With DFT (r2SCAN), we obtain for Co2YB2 (space group Fddd) a net moment of 0.00 μB/atom.
With DFT (r2SCAN), we obtain for the C49-titanium disilicide (130) surface a work function of 4.35 eV. As measured, TiSi2 (Fddd) has a work function of 3.95 eV.
With TASK, we obtain for Ti2HfBa3O9 (space group P-3m1) a calculated band gap of 3.01 eV.
With DFT (r2SCAN), we obtain for Co2CaO4 (space group P-6) (non-spin-polarized) a volume of 9.4 Å³/atom.